We ran HSE12 on a neutral hafnium vacancy in HfTi2N3 (P4/nmm, #129) (48-atom cell) and found that its electronic DOS in a window of about ±0.4 eV centered on the Fermi energy is 0.246 states/eV per atom.

We ran DFT (PBEsol) on MgFeNi2C (P4/mmm) and found that its electronic DOS in a window of about ±0.4 eV centered on the Fermi energy is 0.777 states/eV per atom, its spin polarisation in the vicinity of the Fermi level is -7.31 %, its G_H is 102.4 GPa, its modulus of elasticity (Hill average) is 261.9 GPa, its elastic constant C11 is 378.2 GPa and its elastic constant C12 is 102.6 GPa.

We ran r²SCAN+SOC on a neutral Cu-on-Ag antisite (12-fold site) in AgCu2 (C2/m) (36-atom cell) and found that its electronic DOS in a window of about ±0.4 eV centered on the Fermi energy is 0.295 states/eV per atom.

When neutral hydrogen at an interstitial site in SrW4O12 (Im-3m, #229) (34-atom cell) is calculated with HSE06 hybrid DFT (remark: doubtful: the cell's symmetry or starting geometry may have kept it from a lower structure), the electronic DOS in a window of about ±0.4 eV centered on the Fermi energy is 0.191 states/eV per atom.

We ran r²SCAN+rVV10 on a gold-for-niobium substitution in A15 Nb3Al (1 in 24) and found that its electronic DOS in a window of about ±0.4 eV centered on the Fermi energy is 0.971 states/eV per atom.

When a neutral cobalt vacancy (site 11 of 11) in Co11Pd3Ni2 (Pm, #6) (32-atom cell) is calculated with DFT (PBEsol), the electronic DOS in a window of about ±0.4 eV centered on the Fermi energy is 1.007 states/eV per atom, the spin polarisation in the vicinity of the Fermi level is -65.08 %, the total spin moment m_s of the cell is 40.71 μ_B and the largest local spin magnetic moment μ_spin is 1.832 μ_B.

When an iridium-for-silicon substitution in CsCl-type FeSi (1 in 16) is calculated with optB88-vdW, the electronic DOS in a window of about ±0.4 eV centered on the Fermi energy is 0.590 states/eV per atom.

When a neutral Se vacancy (site 1 of 3) in TaW3S5Se3 (P1) (24-atom cell) is calculated with HSE06+D3(BJ), the electronic DOS in a window of about ±0.4 eV centered on the Fermi energy is 0.208 states/eV per atom.

We ran r2SCAN meta-GGA on neutral antisite platinum on the tungsten sublattice (next to 4 Cu and 8 Pt) in W2CoPt4Cu (P4/mmm, #123) (32-atom cell) and found that its electronic DOS in a window of about ±0.4 eV centered on the Fermi energy is 0.893 states/eV per atom, its total spin moment m_s of the cell is 0.000 μ_B and its largest local spin magnetic moment μ_spin is 1.903 μ_B.

We ran vdW-DF-cx on L12 FePd3 and found that its electronic DOS in a window of about ±0.4 eV centered on the Fermi energy is 1.011 states/eV per atom, its spin polarisation in the vicinity of the Fermi level is -51.84 % and its largest local spin magnetic moment μ_spin is 3.331 μ_B. Experiment gives it an ordered moment of 3.1 μB (ordered, for Fe).

When WFe3Si2 (P4/mmm, #123) is calculated with GAM, the electronic DOS in a window of about ±0.4 eV centered on the Fermi energy is 0.629 states/eV per atom.

We ran rVV10 on a zinc-for-silicon substitution in NbSiSe (P4/nmm, #129) (1 in 8) and found that its electronic DOS in a window of about ±0.4 eV centered on the Fermi energy is 0.449 states/eV per atom.

We ran MS1 on neutral antisite barium on the lanthanum sublattice (site 1 of 2) in BaLa5S8 (I-4, #82) (28-atom cell) and found that its electronic DOS in a window of about ±0.4 eV centered on the Fermi energy is 0.536 states/eV per atom.

When a rhodium-for-cobalt substitution in CuCoGaO4 (Imma, #74) (1 in 4) is calculated with r²SCAN+rVV10 (remark: not the ground state), the electronic DOS in a window of about ±0.4 eV centered on the Fermi energy is 0.377 states/eV per atom, the spin polarisation in the vicinity of the Fermi level is -43.28 %, the total spin moment m_s of the cell is 19.84 μ_B and the largest local spin magnetic moment μ_spin is 2.775 μ_B.

We ran HSE06 hybrid DFT on a neutral oxygen vacancy (site 5 of 5) in Cu8O7 (I-4m2, #119) (30-atom cell) and found that its electronic DOS in a window of about ±0.4 eV centered on the Fermi energy is 0.055 states/eV per atom, its spin polarisation in the vicinity of the Fermi level is -99.98 %, its total spin moment m_s of the cell is 10 μ_B and its largest local spin magnetic moment μ_spin is 0.741 μ_B.

When a neutral iron vacancy in SrFe2PAs (I4mm, #107) (25-atom cell) is calculated with DFT (PBEsol), the electronic DOS in a window of about ±0.4 eV centered on the Fermi energy is 0.702 states/eV per atom.